Computed values

1. aluminium (Al), (110) face, 4.3 Å slab: PBEsol average nearest-neighbor distance 2.826 Å, vertical distance between the film's topmost and bottommost nuclei 2.823 Å, min. internuclear distance 2.823 Å
2. Si4CGe3 [Cm], (010) surface, 7.3 Å film: LDA average nearest-neighbor distance 2.110 Å, vertical distance between the film's topmost and bottommost nuclei 6.890 Å, min. internuclear distance 1.789 Å